DFT results

Within SevenNet-l3i5 (machine-learned potential), Rh<sub>2</sub>NiAl<sub>4</sub> (R-3m) (remark: without LO-TO splitting) is found to have a highest-frequency Γ mode without LO–TO splitting of 321 1/cm.
Within rVV10, NbGeTe<sub>4</sub> (Cmc2<sub>1</sub>) (remark: without LO-TO splitting) is found to have a highest-frequency Γ mode without LO–TO splitting of 224 1/cm.
Mn<sub>4</sub>FePtNi<sub>4</sub> (P4/m) was studied in r2SCAN (remark: without LO-TO splitting), where its highest-frequency Γ mode without LO–TO splitting equals 287 1/cm.
Within PET-OMat-S (machine-learned potential), YZrPSe (R3m) (remark: without LO-TO splitting) is found to have a highest-frequency Γ mode without LO–TO splitting of 355 1/cm.
Within PBEsol, Rb2PdF3Cl (Amm2) (remark: without LO-TO splitting) is found to have a highest-frequency Γ mode without LO–TO splitting of 511 1/cm.
Au<sub>3</sub>Cu<sub>3</sub>Ga (P6<sub>3</sub>/m) was studied in PET-OMat-S (machine-learned potential) (remark: without LO-TO splitting), where its highest-frequency Γ mode without LO–TO splitting equals 179 1/cm.
Ni<sub>2</sub>Cu<sub>4</sub>Al (R3m) was studied in PET-OMat-S (machine-learned potential) (remark: without LO-TO splitting), where its highest-frequency Γ mode without LO–TO splitting equals 346 1/cm.
VTa<sub>2</sub>NbC<sub>4</sub> (R3m) was studied in PET-MAD-S 1.6 (machine-learned potential) (remark: without LO-TO splitting), where its highest-frequency Γ mode without LO–TO splitting equals 646 1/cm.
ordered PbSnS<sub>1.5</sub>Se<sub>0.5</sub> (R-3m) was studied in PBEsol (remark: without LO-TO splitting), where its highest-frequency Γ mode without LO–TO splitting equals 230 1/cm.
Au3Ge2 (P-1) was studied in PBEsol (remark: without LO-TO splitting), where its highest-frequency Γ mode without LO–TO splitting equals 197 1/cm.
Nb<sub>6</sub>WPd (I4/mmm) was studied in PBEsol (remark: without LO-TO splitting), where its highest-frequency Γ mode without LO–TO splitting equals 240 1/cm.
Rb<sub>2</sub>Cd<sub>2</sub>OSe<sub>2</sub> (C2/m) was studied in MACE-MPA-0 (machine-learned potential) (remark: without LO-TO splitting), where its highest-frequency Γ mode without LO–TO splitting equals 502 1/cm.